Computed values

CuFeCoGe$_{2}$ in Pmma by HSE06 => density of states within about 0.4 eV of the Fermi energy 0.284 states/eV per atom, G$_{H}$ 105.4 GPa, Young's modulus (Voigt–Reuss–Hill average) 266.7 GPa, ν$_{H}$ 0.265